PET-MAD-S 1.6 (machine-learned potential) predicts that AuAgNa2TeSe (Pmm2, no. 25) has an excess enthalpy over a mechanical mixture of P4mm Na2Ag2TeSe and P4mm Na2Au2TeSe of -7.241 meV atom⁻¹.